Simulation summary

* BaBr2F8 [I-4]: r²SCAN largest longitudinal e 0.30 C/m², size of hydrostatic d 0.0 pC/N, largest clamped film e31f 0.43 C/m², largest harvesting figure 2.9 GPa